Simulation summary

Crystal & Symmetry & Functional & Result \\
\hline
Tc$_2$NiTlO$_8$ & C2/m & hybrid DFT (HSE06) & maximum absolute local magnetic moment on Ni (atomic-sphere integration) 1.66 Bohr magnetons; maximum absolute local magnetic moment on Tc (atomic-sphere integration) 0.20 Bohr magnetons \\
VMgTeO$_6$ & P-31c & hybrid DFT (HSE06) & maximum absolute local magnetic moment on V (atomic-sphere integration) 0.79 Bohr magnetons \\
Mn$_3$SiS$_2$F$_6$ & C2 & hybrid DFT (HSE06) & maximum absolute local magnetic moment on Mn (atomic-sphere integration) 4.33 Bohr magnetons \\
Fe$_2$K$_3$O$_4$ & Fdd2 & hybrid DFT (HSE06) & maximum absolute local magnetic moment on Fe (atomic-sphere integration) 3.74 Bohr magnetons; maximum absolute local magnetic moment on O (atomic-sphere integration) 0.14 Bohr magnetons \\